Calculated properties

ScGaAl2O6 [R3] by DFT (PBEsol) -> ΔEf -2.94 eV atom⁻¹
trigonal ScBN2 [P3m1] by DFT (PBE) -> V/N 10.3 Å^3/atom
hexagonal Fe11Ni [P-6m2] by r2SCAN meta-GGA -> net spin moment 2.53 μ_B/atom
hexagonal SnSiC2 [P-6m2] by DFT-LDA -> lowest zone-center optical phonon frequency (negative if imaginary) -163.5 cm-1
monoclinic Y2Sc3AlN6 [C2/m] by PET-OMAD-S+D3(BJ) (machine-learned potential) -> ΔEf -1.91 eV atom⁻¹
orthorhombic TaWN2 [Amm2], on the lattice of TaNbN2 by DFT (PBEsol) -> mean NN distance 2.210 Å, avg. NN distance at the W site (6 neighbors) 2.212 Å
orthorhombic AgAl [Pmmn], +1.2% biaxial strain in the (010) plane by DFT (PBE) (remark: without LO-TO splitting) -> maximum zone-center phonon frequency (no LO-TO splitting) 271 cm-1
tetragonal InPS4 [I-4] by r2SCAN meta-GGA (remark: without LO-TO splitting) -> maximum zone-center phonon frequency (no LO-TO splitting) 547 cm-1
monoclinic Co2Bi2Cr2O9 [P2_1/c] by r2SCAN meta-GGA -> maximum atom-resolved spin moment 2.650 μB
Cd3ZnSe2Te2 [P3m1] by DFT (PBE) -> ΔEf -0.53 eV atom⁻¹
tetragonal MnFeNi6 [P4/mmm] by revPBE (remark: doubtful: it includes the strain energy of another functional's geometry) -> ΔEf -0.13 eV atom⁻¹
triclinic tetrasodium silicate (Na4SiO4) [P-1], -3% uniaxial strain along [010], other dimensions held by PET-OMat-S (machine-learned potential) -> elastic strain energy 4.211 meV/atom, uniaxial stress σ (positive in tension) -3.476 GPa
trigonal CdHgZn2S4 [P3m1] by PBE+D3 -> V/N 22.3 Å^3/atom
trigonal CuAl5 [P-3m1] by PET-MAD-S 1.6 (machine-learned potential) -> GH 26.02 GPa, isotropic Young's modulus in the Voigt–Reuss–Hill (VRH) scheme 71.26 GPa, elastic stiffness c11 137.8 GPa, elastic stiffness c12 71.64 GPa, elastic stiffness c13 61.84 GPa, elastic stiffness c33 153.7 GPa
tetragonal TiCo2Ag [P4/mmm] by MACE-MPA-0 (machine-learned potential) -> V/N 13.3 Å^3/atom
tetragonal vanadium(IV) oxide (VO2) [P4_2/mnm], on the lattice of SnO2 by HSE06 hybrid DFT -> maximum atom-resolved spin moment 0.969 μB
trigonal Al2AsSb [P3m1], +4.5% uniaxial strain along [1-100] by WC -> V/N 26.5 Å^3/atom
SnTiO2Se [Pmm2] by DFT (PBEsol) -> V/N 17.2 Å^3/atom
monoclinic LiBiHf2O6 [C2/m] by DFT (PBE) -> lattice parameter along the a axis 10.66 Å, b-axis lattice constant 5.710 Å, length of lattice vector c 5.442 Å, density ρ 7.197 g/cm³, mean NN distance 2.032 Å, β angle of the conventional unit cell 111.2 deg
aluminium triiodide (AlI3), two-dimensional crystal, +3% biaxial strain in its plane by DFT (PBE) -> E_vac − E_CBM 3.91 eV
monoclinic YScTa2O8 [P2], +1.5% biaxial strain in the (010) plane by r2SCAN meta-GGA -> calculated minimum direct band gap 4.590 eV
orthorhombic Ga2AsSb [Pmc2_1], -1% uniaxial strain along [100] by DFT (PBE) -> elastic strain energy 0.779 meV/atom, uniaxial stress σ (positive in tension) -0.877 GPa
trigonal MgZn5Se3Te3 [P3m1] by r2SCAN+rVV10 -> V/N 26.0 Å^3/atom
hcp copper, at 9 GPa by r2SCAN meta-GGA -> electronic density of states near the Fermi level (within about 0.2 eV) 0.291 states/eV per atom